high-temperature tetragonal niobyl phosphate by BLYP => m_e* 1.79 m_0
Zn5S3Se2 (R3m), +4.5% shear strain between [11-20] and [1-100] by LDA => m_e* 0.14 m_0
trigonal Al4Se3S (P3m1), biaxially strained by -1.5% in the (0001) plane by PBE+D3(BJ) => wavenumber of the lowest-lying optical phonon at the Brillouin zone centre (negative if imaginary) 21.28 1/cm, average ε_∞ 6.730
trigonal Sn2GeSTe2 (P3m1) by PET-MAD-S 1.6 (machine-learned potential) => V/N 29 Å³ per atom
HgTe (P3221), +1% biaxial strain in the (0001) plane, other dimensions held by PBE (remark: doubtful) => average ε_∞ 13.19, orientationally averaged refractive index in the long-wavelength limit 3.632; vs measured: unstrained HgTe (F-43m): electronic permittivity = 14.4, refractive index = 3.7
orthorhombic indium(II) telluride (Pnnm) by PBEsol => wavenumber of the lowest-lying optical phonon at the Brillouin zone centre (negative if imaginary) 30.76 1/cm
trigonal In3GaSe4 (P3m1), under biaxial strain of +2% in the (0001) plane, other dimensions fixed by HSE06@PBE => computed band-gap energy 0.5 eV
monoclinic In3GaSbAs3 (Pm) by LDA => wavenumber of the lowest-lying optical phonon at the Brillouin zone centre (negative if imaginary) 27.59 1/cm
1T-HfSe2 (P-3m1) by PBE+D3(BJ) => compression modulus 37 GPa
Nb4CN3 (Pmm2), at 6 GPa by PBE => V/N 11 Å³ per atom
ZrTi3O8 (P-4m2) by PBE => lattice parameter a 3.853 Å, length of lattice vector c 9.978 Å, density 4.067 g/cm3, ⟨d_NN⟩ 1.978 Å
hexagonal ScPbPI2 (P-6m2) by r²SCAN+rVV10 => reciprocal of the direction-averaged inverse hole effective mass 1.080 m_0